PW6B95-D3(BJ)//ωB97X-D3(BJ) predicts that the gas-phase ligand exchange Ta(CH3O)2(CH3)3 + Al(CH3)3 → Ta(CH3O)(CH3)4 + Al(CH3O)(CH3)2 (remark: not checked against measurements) has a Δ_rH(298 K) of 63.0 kJ mol⁻¹.
rev-vdW-DF2//r2SCAN+rVV10 gives the reaction O-H* + O-AlCl2* → (O)2AlCl* + HCl (later ligand exchange; following O-H* + AlCl3 → O-AlCl2* + HCl; the grafted Al is bonded to one O and one OH of the surface) on hydroxyl-covered (0001) face of hexagonal La2O3 with an areal density of 10.0 OH nm⁻² (1.20 nm² cell) (remark: r2SCAN+rVV10 missed its lab check on barriers; the initial surface has a lower form; the products lie above the transition state; the saddle covers only part of the step) an E_a of 0.26 eV.
RPBE gives Cl diffusion along the coincidence interface of Cu(111) with Ta-terminated trigonal Ta2N(0001) (matched at 13:9 surface cells, rotated by 13.9°, Ta2N strained by -1.2% and -1.2%) (remark: the same calculation in r2SCAN missed its lab check; an idealized interface) a diffusion activation energy along [-101], including any defect formation of 1.44 eV, a diffusion activation energy along [1-21], including any defect formation of 1.44 eV, a minimum activation energy over directions, referenced to bulk diffusion of 0.19 eV and a ΔQ + E_seg for the direction of lowest activation energy, with ΔQ = Q_gb − Q_bulk of -0.66 eV.
r2SCAN with semicore states gives a Ga atom (bonded to 4 O at 1.84 to 1.89 Å) (the higher in coupling of 2 such) in amorphous phase of In-Ga-Zn-O with 1:4:1 cation stoichiometry (defect-free, quenched sample 3) (remark: such values missed their lab check; a learned potential made the glass) a quadrupole interaction constant C_Q of the ⁷¹Ga nucleus of 14.9 MHz.
PBEsol ΔSCF on r2SCAN geometries gives Ge_Zr-La_Zr in monoclinic ZrO2 [P21/c] (charge -1, atom: O with 1 Ge at 1.83 Å, 1 Zr at 2.14 Å and 1 La at 2.34 Å, 1.8 Å from the defect) (remark: such values missed their lab check) an O 1s core-level shift relative to the same site in the perfect crystal of -0.21 eV and an O 1s binding energy minus its site-averaged value in the defect-free lattice of -0.44 eV.
r2SCAN on HSE06 geometries predicts that V_P-H_i in zinc-blende GaP [F-43m] (charge -1, spin 1/2, about Cs symmetry, nucleus: Ga with 4 P at 2.35 to 2.37 Å, 3.97 Å from the atom with the most spin) (remark: the isotropic part lacks core polarization; in a test radical the isotropic part was over 25% off the all-electron value) has a ⁶⁹Ga isotropic hyperfine coupling of 139 MHz and a Ga-69 dipolar hyperfine constant A_dip (A∥ = A_iso + 2A_dip) of 7.22 MHz.
rev-vdW-DF2 with HSE06 band edges predicts that O_i in rock-salt PbSe (with the pure elements as reservoirs) (remark: a lower state may be missing; not checked against measurements) has a formation energy with the Fermi level at midgap of -0.69 eV and a favoured charge state with the Fermi energy at the middle of the band gap of -2 e.
LAK on r2SCAN geometries gives an In atom (bonded to 6 O; 3.29 Å from the defect) at an O vacancy (charge +2; the missing O was bonded to 3 In; nearest metals In at 1.8 Å, In at 2.4 Å, In at 2.5 Å, In at 3.2 Å and In at 3.3 Å) in amorphous phase of In-Ga-Zn-O with 10:1:1 cation stoichiometry (remark: such values missed their lab check, which had only other elements; a learned potential made the glass; the sign means little, as η is near 1) a ¹¹⁵In nuclear quadrupole coupling constant (C_Q) of 90 MHz.
transition-state theory on ωB97M-V//r2SCAN+rVV10 gives the reaction O-Cu(hfac)* + H2O → O-Cu(OH)* + Hhfac (co-reactant's ligand exchange; following O-H* + Cu(hfac)2 → O-Cu(hfac)* + Hhfac; the grafted Cu is bonded to one O of the surface) on α-cristobalite SiO2(101) terminated by 4.9 non-geminal single silanol groups per nm² (1.63 nm² cell) (remark: r2SCAN+rVV10 missed its lab check on barriers; a higher saddle may lie on the way; the products lie above the transition state) a log10 k_ads→TS (k in s⁻¹) at 400 °C of 2.7.
PBEsol ΔSCF on HSE06 geometries gives an N atom (bonded to 1 Si at 1.79 Å and 3 Ga at 1.98 to 2.03 Å; bonded to the added Si; 1.5 Å into the GaN from the interface at the Ga face (0001) of GaN) at a Ga dangling bond (backed by three N) with Si in place of the Ga (charge +1; spin moment 1 μB; 1.0 Å into the GaN from the interface at the Ga face (0001) of GaN) in a stack of Al2SiO5 on GaN(0001) (remark: atoms' shifts narrowly missed their lab check; one small model of the interface; the mean of any spin-split line) a ΔBE(N 1s) vs. the interior average of defect-free GaN of 1.04 eV.
HSE06 on r2SCAN geometries predicts that cubic In2O3 (space group Ia-3) in which P replaces 3.12% of the In atoms (9.5×10²⁰ cm⁻³) (periodic array of neutral dopants, site beside 6 O, at the undoped r2SCAN lattice, site symmetry 2, no spin-orbit coupling) (remark: this method missed its lab check) has a Burstein–Moss shift of the undoped host at the same electron concentration in the rigid-band approximation of 1.735 eV, a rigid-band electron optical effective mass of the undoped host at equal carrier density of 0.440 m_e and a bare plasma energy for the same number of electrons in the rigid bands of the undoped host of 2.45 eV.
optB86b-vdW predicts that monolayer MgCl2 on monolayer HfS2 (parallel, AbC AbC stacking) (sites lettered from the bottom, anions in capitals, strained to a common lattice) (remark: not checked against measurements) has a valence band edge referenced to the upper vacuum level of -6.392 eV and a conduction band edge with respect to the vacuum level above the slab of -5.198 eV.
G0W0@ωB97X-D3(BJ)//ωB97X-D3(BJ) predicts that gaseous Ru(allyl)I (name: (allyl)iodoruthenium) (remark: not checked against measurements) has an ionization energy of occupied level 19, counted from the highest, degenerate levels grouped of 15.7 eV, an ionization energy of occupied level 20, counted from the highest, degenerate levels grouped of 17.3 eV, an ionization energy of occupied level 21, counted from the highest, degenerate levels grouped of 19.6 eV, an ionization energy of occupied level 22, counted from the highest, degenerate levels grouped of 19.7 eV, an ionization energy of occupied level 23, counted from the highest, degenerate levels grouped of 22.7 eV and an ionization energy of occupied level 24, counted from the highest, degenerate levels grouped of 26.1 eV.
r2SCAN with semicore states gives a Ga atom (bonded to 5 O at 1.85 to 2.04 Å) in amorphous ternary oxide containing indium and gallium in a mole ratio of 1 to 2 (defect-free, quenched sample 8) (remark: such values missed their lab check; a learned potential made the glass) a quadrupole interaction constant C_Q of the ⁷¹Ga nucleus of -13.8 MHz.
r2SCAN-D4//rev-vdW-DF2 predicts that solid MoSn(tBu)2(C5H5)(Me)(CO)3 (molecular crystal, space group C2/c, 4 formula units per primitive cell) (remark: the same calculation in rev-vdW-DF2 missed its lab check on differences between like compounds) has a static-lattice sublimation energy of 111.9 kJ mol⁻¹, a sublimation enthalpy at 298 K, estimated as the static lattice energy magnitude minus 2RT of 106.9 kJ mol⁻¹ and a van der Waals (D4) contribution to the static-lattice sublimation energy of 72.2 kJ mol⁻¹.
harmonic transition-state theory on r2SCAN+rVV10//rev-vdW-DF2 predicts that Ir(CH2CHCH2)(CO)3* → Ir(CO)3* + CH2CHCH2* on CO/Ir(111) (CO precoverage = 5.6 nm⁻²) (1.61 nm² cell) (remark: the same calculation in rev-vdW-DF2 missed its lab check on clean surfaces' barriers; the barrier may be far too high, as the path may not begin at the reactant's lowest pose; may be too fast, as any rise to the separated fragments isn't counted) has a log10 of the unblocked reaction probability per gas-surface encounter at 300 °C (no blocking by the layer) of 0.0.
HSE06 + transition-state theory with a kT/h prefactor gives a Si DB backed by three Si atoms near the Si(001)/HfO2 interface (0.6 Å into the Si from interface 1, the upper (001) face of Si against HfO2, total charge 0, reaction: Si• + HCl → Si-Cl + H) (remark: one path at one site in one model; the bonds that change differ from those named; the released atom ends up bonded, not free; not checked against measurements) a decadic logarithm of the ZPVE-corrected rate constant of the reverse reaction in s⁻¹ at 125 °C of -4.8 and a decadic logarithm of the ZPVE-corrected rate constant of the reverse reaction in s⁻¹ at 400 °C of 2.7.
rev-vdW-DF2//r2SCAN+rVV10 predicts that the reaction Zr* + 4 F* + iPrOH(g) → ZrF3(OiPr)(g) + HF(g) at the added Zr atom (originally bonded to 6 F) on β-ZrF4(100) bearing one additional ZrF4 unit (1.54 nm² cell) (remark: r2SCAN+rVV10 missed its lab check on which materials etch) has an overall ΔE per removed atom of 1.66 eV.
HSE06 gives Al_Si-Al_Si in beta-Si3N4 (charge -1, spin 1/2, about Cs symmetry, nucleus: Si with 4 N at 1.69 to 1.75 Å, 3.43 Å from the atom with the most spin, mean of 4 alike) (remark: the isotropic part lacks core polarization) a ²⁹Si isotropic hyperfine coupling constant of 3.31 MHz and a b(²⁹Si) (A∥ = a + 2b) of -0.47 MHz.
r2SCAN+rVV10//rev-vdW-DF2 gives CHCCHCH(O)CCHC(a) → CHCCH(O)CHCCH(a) + C(a) on the rhodium (100) surface (remark: the same calculation in rev-vdW-DF2 missed its lab check) a reaction barrier measured from the adsorbed reactant of 0.89 eV.
optB88-vdW//rev-vdW-DF2 predicts that the reaction Si3H8* + Cl* → SiH3SiH2SiH2* + HCl* on Si-terminated tetragonal WSi2(112) precovered with 8.0 Cl per nm² (1.24 nm² cell) (remark: the same calculation in rev-vdW-DF2 missed its lab check on clean surfaces' barriers; the layer has a lower arrangement that the search missed; the barrier may be too high, as the path starts above the reactants' lowest state; the surface itself rearranges; the layer rearranges into a higher form than its reference, and a lower one may exist; may include a further rebuilding of the surface) has a ΔE_TS relative to the clean surface (gas-phase reference for both) of 1.43 eV.
r2SCAN+rVV10 predicts that a shorted capacitor of wurtzite ZnO (0001) between Ti-ended TiC(111) electrodes (8 cation planes thick, rock-salt TiC strained to fit the film, single domain, planes counted from the interface that the polarization points away from) (remark: not checked against measurements; the electrode is strained by up to 5.7%; an interface reacted) has a mean cation Bader charge q_Bader in cation plane 7 of 0.88 e and a mean cation Bader charge q_Bader in cation plane 8 of 0.37 e.
r2SCAN+rVV10//rev-vdW-DF2 predicts that the reaction Ta((CH3)3CN)(N(CH3)2)3(NH2)* + H* → Ta((CH3)3CN)(N(CH3)2)2(NH2)* + HN(CH3)2* on N-terminated ε-TaN(10-11) (remark: the same calculation in rev-vdW-DF2 missed its lab check; only an estimate, as no saddle converged; further bonds break past the saddle) has an E_a relative to separately adsorbed reactants of 2.06 eV.
HSE06 on r2SCAN geometries predicts that an O atom (bonded to 3 Ga; 2.48 Å from the defect) at an O vacancy (charge +2; the missing O was bonded to 3 Ga; nearest metals Ga at 1.9 Å, Ga at 2.4 Å, Ga at 2.7 Å, Ga at 3.0 Å and Ga at 3.2 Å) in Ga2O3 with an amorphous structure (remark: such values missed their lab check; a learned potential made the glass) has a ¹⁷O NMR quadrupolar coupling parameter C_Q of 7.11 MHz.